First-principles data

With r2SCAN+rVV10 with HSE06 band edges, we obtain for Al incorporated on the Mg sublattice in magnesium tellurite molybdate (MgMoTeO$_6$) [P2$_1$2$_1$2] (in the growth that favours it most) (remark: further charges may be stable) a defect formation energy with E$_F$ halfway between the VBM and CBM of 0.25 eV.
Calculations on vanadium incorporated on the Sc sublattice in BiScTe$_3$ [R3m] with r2SCAN+rVV10 with HSE06 band edges yield a (-1/0) defect level above the top of the valence band of 0.24 eV and a (-1/0) defect level below the bottom of the conduction band of 1.05 eV.
Calculations on a (100)-oriented surface of SrCuSn$_2$ [Cmcm] (SrCuSn$_2$-terminated, with SrCuSn$_2$ beneath) with r2SCAN meta-GGA yield a work function φ of 3.5 eV.
Calculations on a (10$\bar{1}$)-oriented surface of BaSrCa$_2$Se$_4$ [P2/m] (Se-terminated, with SrCa beneath, from the bulk band edges) with r2SCAN+rVV10 yield a valence band maximum below the vacuum level of 5.0 eV.